First-principles data

- GeSi2O6 in No. 21, uniaxial strain ε = +1% along [010]: GGA-PBE strain-induced change in total energy 0.329 meV/atom, stress along the uniaxial loading direction (positive for tension) 0.863 GPa
- Si2GeSn in No. 115, uniaxial strain ε = +0.8% along [110]: GGA-PBE strain-induced change in total energy 0.384 meV/atom, stress along the uniaxial loading direction (positive for tension) 0.666 GPa